DFT results

* amorphous Al2O3 with 7.2 OH per nm², inhibitor layer of ethanethiol (bound by EtSH + OH* → C2H5S* + H2O), 1.11 nm² cell: HSE06-D3(BJ)//r2SCAN+rVV10 (remark: r2SCAN+rVV10 missed its lab check on layers' densities and losses; one patch of a glass that a learned potential made; the full layer is unfavourable at 200 °C and 100 Pa; the slab has a lower form) number of molecules per unit area at saturation (until sites run out or further molecules gain over 0.5 eV less than the first) 5.4 molecules per nm²
* bare amorphous HfO2 substrate, inhibitor layer of (dimethylamino)trimethylsilane (bound by SiMe3(NMe2) → SiC3H9* + C2H6N*), surface cell area 1.19 nm²: rev-vdW-DF2//r2SCAN+rVV10 (remark: r2SCAN+rVV10 missed its lab check on layers' densities and losses; one more molecule would fit; one patch of a glass that a learned potential made; sensitive to the site) number of molecules per unit area at saturation (until sites run out or further molecules gain over 0.8 eV less than the first) 0.8 molecules per nm²
* Mo(110) (clean surface), inhibitor layer of isopropanol (bound by iPrOH → C3H7O* + ½ H2), surface cell area 1.54 nm²: optB88-vdW//r2SCAN+rVV10 (remark: r2SCAN+rVV10 missed its lab check on layers' densities and losses; the full layer's count is a toss-up) number of molecules per unit area at saturation (until sites run out or further molecules gain over 1.3 eV less than the first) 4.6 molecules per nm²
* a-SiO2 slab with 4.1 surface OH per nm², inhibitor layer of 1-hexene (bound by BuCHCH2 + H* → C6H13*), surface cell area 1.45 nm²: rev-vdW-DF2//r2SCAN+rVV10 (remark: r2SCAN+rVV10 missed its lab check on layers' densities and losses; one patch of a glass that a learned potential made; the slab has a lower form; this layer may not form) number of molecules per unit area at saturation (until sites run out or further molecules gain over 0.6 eV less than the first) 3.4 molecules per nm²
* Cu(111) (clean surface), inhibitor layer of butyl(dimethylamino)dimethylsilane (bound by SiMe2(nBu)(NMe2) → SiC8H20N* + ½ H2), surface cell area 1.48 nm²: rev-vdW-DF2//r2SCAN+rVV10 (remark: r2SCAN+rVV10 missed its lab check on layers' densities and losses) number of molecules per unit area at saturation (until sites run out or further molecules gain over 0.5 eV less than the first) 1.3 molecules per nm²
* W(110) (clean surface), inhibitor layer of methanethiol (bound by MeSH → CH3S* + ½ H2), surface cell area 1.48 nm²: r2SCAN+rVV10 (remark: this method missed its lab check on layers' densities and losses; its electronic state is in doubt) number of molecules per unit area at saturation (until sites run out or further molecules gain over 2.0 eV less than the first) 8.1 molecules per nm²
* Ru(0001) (clean surface), inhibitor layer of pyridine (bound by pyridine → pyridine*), surface cell area 1.57 nm²: rev-vdW-DF2//r2SCAN+rVV10 (remark: r2SCAN+rVV10 missed its lab check on layers' densities and losses) number of molecules per unit area at saturation (until sites run out or further molecules gain over 1.1 eV less than the first) 2.5 molecules per nm²